First-principles data

r²SCAN predicts that Mg solute at the (10-11)[1-210] symmetrical tilt grain boundary in hcp Ru (optimal segregation site, A = 0.66 nm² per solute atom) has a shortest Mg-Ru distance from the solute of 2.65 Å, a Bader charge of the Mg solute of 1.60 e and a Voronoi volume of the Mg solute of 14.8 Å³.